{"formula": "monoclinic LaBiO3(010)", "sg": "P2_1/c", "case": "6.3 Å thin film", "xc": "MACE-MPA-0 (machine-learned potential)", "surface energy γ [J/m2]": 0.38}
{"formula": "gamma-CuTi-type TiAg", "xc": "TPSS", "average DOS within approximately ±0.4 eV of the Fermi level [states/eV per atom]": 0.594}
{"formula": "tetragonal CsAuH3", "sg": "I4/mmm", "xc": "BEEF-vdW", "remark": "doubtful: it includes the strain energy of another functional's geometry", "formation energy from the elements [eV per atom]": -0.16}
{"formula": "tetragonal Ca2SrFeO6", "sg": "I4/m", "xc": "PBEsol", "V/N [Å^3/atom]": 12.8}
{"formula": "K2SrBe2F8", "sg": "R-3m", "case": "Li substituting for Be, 1 in 8", "xc": "r²SCAN+rVV10", "ΔE_sub [eV]": 6.02}
{"formula": "monoclinic MnRuBiP3", "sg": "Pm", "xc": "r2SCAN", "calculated energy gap [eV]": 0.00}
{"formula": "tetragonal TiFe2Al5(100)", "sg": "I4/mmm", "case": "7.8 Å thin film", "xc": "HSE06", "remark": "doubtful: it includes the strain energy of another functional's geometry", "surface energy γ [J/m2]": 1.66}
{"formula": "monoclinic HgGeSe(010)", "sg": "P2_1/m", "case": "7.9 Å thin film", "xc": "r2SCAN", "E_vac − E_VBM [eV]": 4.55}
{"formula": "LaPd2Ga", "sg": "P63/mmc", "xc": "LDA", "calculated energy gap [eV]": 0.00}
{"formula": "monoclinic Ba2ZnSi2O7", "sg": "C2/c", "case": "sulfur substituting for oxygen (site 4 of 4), 1 in every 14 substituted", "xc": "HSE06", "calculated largest spacing between adjacent energy levels near the Fermi level [eV]": 5.198, "calculated energy of the lowest unoccupied state relative to the highest occupied state [eV]": 5.198}
{"formula": "Al6PAs3Sb2", "sg": "Pm", "case": "neutral Sb vacancy (site 2 of 2), 24-atom cell", "xc": "r2SCAN", "calculated energy of the lowest unoccupied state relative to the highest occupied state [eV]": 0.000}
{"formula": "monoclinic SrPdIn4(100)", "sg": "P2_1/m", "case": "13.2 Å thin film", "xc": "PET-OMAD-S (machine-learned potential)", "surface energy γ [J/m2]": 0.76}
{"formula": "hexagonal YbHgSn(11-20)", "sg": "P6_3mc", "case": "9.6 Å thin film", "xc": "HSE06", "remark": "doubtful: the cells may differ in a second way, such as a distortion that only some of them made, so their differences needn't come from the stated change", "average DOS within approximately ±0.2 eV of the Fermi level [states/eV per atom]": 0.420}
{"formula": "orthorhombic NbRuFePt", "sg": "Pmmm", "xc": "r2SCAN", "average DOS within approximately ±0.4 eV of the Fermi level [states/eV per atom]": 0.580, "spin polarization ratio near the Fermi energy [%]": -44.66, "maximum local spin moment [Bohr magnetons]": 2.927}
{"formula": "La2SnO5", "sg": "Pbam", "xc": "GW (G₀W₀@PBE)", "calculated energy gap [eV]": 3.64}
{"formula": "tetragonal InP(001)", "sg": "P4_2/mnm", "case": "18.7 Å thin film", "xc": "PET-MAD-S 1.6 (machine-learned potential)", "surface energy γ [J/m2]": 0.71, "expt.": "InP (F-43m): surface energy 0.86 J/m² ((110) face, fracture surface energy)"}